Si (silicon) (No. 227), Si-site C impurity at the 30-degree Shockley partial dislocation, Burgers vector 1/6⟨112⟩, line along ⟨110⟩, glide plane (111), core structure: glide set, with its core atoms paired along the line, one defect per 15.4 Å of line
functional: dielectric-dependent r²SCAN hybrid on r²SCAN geometries
remark: the same calculation in r2SCAN missed its lab check
binding energy to the dislocation (positive if they attract, charge 0): 0.66 eV

GaAs (gallium(III) arsenide) (No. 216), substitutional S on the As site at the As-core 90° Shockley partial, Burgers vector 1/6⟨112⟩, line along ⟨110⟩, glide plane (111), core structure: glide set, with the double-period reconstruction, one defect per 16.0 Å of line
functional: HSE06 on r²SCAN geometries
remark: the same calculation in r2SCAN missed its lab check in Si; includes the potential of a charged line, which depends on the cell
binding energy to the dislocation (positive if they attract, Fermi level at mid-gap, charge -1 at the core and +1 in the bulk): 0.70 eV
binding energy to the dislocation (positive if they attract, charge +1): 0.09 eV

SiC (P63mc), Ti on Si's site at the Si core of the basal 90° Shockley partial, 4H polytype, Burgers vector 1/3⟨1-100⟩, line along ⟨11-20⟩, glide plane (0001), core structure: glide set, with the double-period reconstruction, one defect per 12.3 Å of line
functional: r²SCAN
remark: this method missed its lab check in Si
binding energy to the dislocation (positive if they attract, Fermi level 0.48 eV above the valence band): 0.94 eV
binding energy to the dislocation (positive if they attract, Fermi level 2.4 eV above the valence band): 1.12 eV